Ti₄N₅ (I4/m); r²SCAN+DMFT at 600 K with no U on the anions; light transmittance τ_v (10 nm film, DMFT) 43.1 %; DMFT-calculated solar-weighted absorptance of the optically smooth metal 63 %; optical absorption coefficient α at λ = 633 nm (DMFT) 14.2 per μm; DMFT-calculated reflectivity R at λ = 633 nm 30 %; calculated paramagnetic-state gap in the dynamical mean-field theory calculation of optical properties 0.0 eV